Simulation summary

Compound; System; Functional; Remark; Result
CH3NHC adsorbed on the Co/Si termination of CoSi2(110); -; r2SCAN+rVV10//rev-vdW-DF2; the same calculation in rev-vdW-DF2 missed its lab check; formation energy w.r.t. CH4(g) + NH3(g) + H2(g) 2.39 eV
RhO(CH2CHCH2)(ads) on Rh(100); -; rev-vdW-DF2; this method missed its lab check; E_form using solid Rh and CH4, H2O and H2 gases as references 2.69 eV
chlorine substituting for oxygen in amorphous indium gallium zinc oxide (In:Ga:Zn = 3:1:1); oxygen position formerly bound to four indium atoms at 2.10, 2.18, 2.23 and 2.40 Å, Fermi level at the bottom of the conduction band, relative to half a molecule each of Cl2 and O2; HSE06; "a learned potential made the glass; not checked against measurements; one site in one model; includes a lasting rearrangement of the glass"; energy required to form the defect in charge state +1 0.99 eV
interstitial F near the interface of Si4O5N2 on Si(001); 0.6 Å into the amorphous Si4O5N2 from interface 2, bonded to 1 Si at charge +1, bonded to 1 Si at charge -1, Fermi level at the VBM of Si, against F2 molecules; r2SCAN; "one site in one model; includes a wider rearrangement of the stack; the defect moves or rebonds away from this site; not checked against measurements"; formation energy of the -1 charge state -2.77 eV
interstitial H near the interface of Si3N4 on the polar faces of GaN; 2.7 Å into the amorphous Si3N4 from interface 1, the Ga face, (0001), of GaN against Si3N4, bonded to 1 N at charge +2, bonded to 1 Si at charge -1, Fermi level at the VBM of GaN, against H2 molecules; r2SCAN; "one site in one model; the defect moves or rebonds away from this site; not checked against measurements"; "formation energy of the +2 charge state -1.39 eV; formation energy of the +1 charge state -1.95 eV"
atomic H adsorbed on Ru/Si-terminated CsCl-type RuSi(110) precovered with 16.5 Ru per nm²; slab cell with a surface area of 0.97 nm²; rev-vdW-DF2; "this method missed its lab check on clean surfaces; the program warned about an electronic state"; "E_form (ref. H2(g)) -0.70 eV; change in adsorbate binding energy from the clean surface (positive = weakened, negative = strengthened) -0.47 eV"
V_Ga near the interface of SiO2 on polar Al0.25Ga0.75N surfaces; 0.8 Å into the Al0.25Ga0.75N from interface 1, the metal face, (0001), of Al0.25Ga0.75N against SiO2, at a site bonded to 3 N + 1 O, Fermi level at the VBM of Al0.25Ga0.75N, against α-Ga; HSE06; "one site in one model; includes a wider rearrangement of the stack; a hybrid's energy for a metal is a doubtful reference; not checked against measurements"; "formation energy of the +2 charge state 2.13 eV; formation energy of the +1 charge state 4.11 eV; formation energy of the 0 charge state 6.37 eV; formation energy of the -2 charge state 10.69 eV"
nitrogen substituting for oxygen in amorphous indium gallium zinc oxide (In:Ga:Zn = 1:1:4); O site originally coordinated by Ga (1.83 Å), Zn (1.98 Å) and In (2.05 Å), E_F at the CBM, referenced to ½N2 and ½O2; r2SCAN; "a learned potential made the glass; not checked against measurements, and a related check on crystals missed; one site in one model; includes a lasting rearrangement of the glass"; energy required to form the defect in charge state +1 4.80 eV